Calculations on the reaction Ru(tmm)(CO)3 → C7H5O3Ru* + H* (by C-H scission, on the surface's metal atoms; Ru(tmm)(CO)3 = tricarbonyl(trimethylenemethane)ruthenium) on (2×1)-O/W(110) with 1/2 ML of O at 3-fold sites (1.13 nm² cell, gas at 10 Pa) with transition-state theory on rev-vdW-DF2//r2SCAN+rVV10 (remark: this method missed its lab check on sticking probabilities; a bond of the adsorbed molecule is much longer than in the gas; a lower, reacted state exists; a structure isn't fully relaxed; assumes that the H is carried off; the saddle may be that of another motion) yield a common logarithm of the net per-site reaction rate in s⁻¹ at 150 °C, competition from other reactions ignored of -3.8, a common logarithm of the net per-site reaction rate in s⁻¹ at 250 °C, competition from other reactions ignored of -3.3, a common logarithm of the net per-site reaction rate in s⁻¹ at 350 °C, competition from other reactions ignored of -2.9 and a common logarithm of the net per-site reaction rate in s⁻¹ at 450 °C, competition from other reactions ignored of -2.6. With r2SCAN+rVV10, we obtain for the reaction Cl* + Hf(NMe2)4 → NMe2* + HfCl(NMe2)3 (Hf(NMe2)4 = tetrakis(dimethylamido)hafnium) on monoclinic HfO₂(-111) chlorinated to 2.3 Cl/nm² at terminal sites and 6.9 Cl/nm² at bridging sites (1.31 nm² cell) (remark: this method missed its lab check on barriers; a lower path may exist; includes the strain of a crowded layer) a transition-state energy relative to the adsorbed state of 1.40 eV and a ΔETS (vs. separated reactants) of 0.67 eV. With optB88-vdW//r2SCAN+rVV10, we obtain for the reaction Co(CO)2* + H2 → CoH(CO)2* + H* (with that H on an atom that held the fragment) on TiN(111), with a full layer of O in the places of the next N, and H on one O in three, carrying the product of O-H* + CoCp(CO)2 → O-Co(CO)2* + CpH (0.93 nm² cell) (remark: not checked against measurements; the precursor's own reaction is doubtful) a ΔETS (vs. separated reactants) of 0.41 eV and an adsorbed-product state energy with respect to the isolated reactants of 0.38 eV. With transition-state theory on rev-vdW-DF2//r2SCAN+rVV10, we obtain for dicobalt hexacarbonyl tert-butylacetylene adsorbed on SiOCH model surface of methylated a-SiO₂ (2.8 Si-CH₃/nm², 1.4 OH/nm²) (1.45 nm² cell) (remark: not checked against measurements; one patch of a glass that a learned potential made; the slab may have a lower form) a log10[k_des,mol (s⁻¹)] at 150 °C of 12.0.